## interstitial H in amorphous In-W-Zn oxide (In:W:Zn = 3:1:2), mean over O sites bonded to 2 In
r²SCAN results
remark: a learned potential made the glass; not checked against measurements
relative site energy versus the average O site (q = +1): 0.15 eV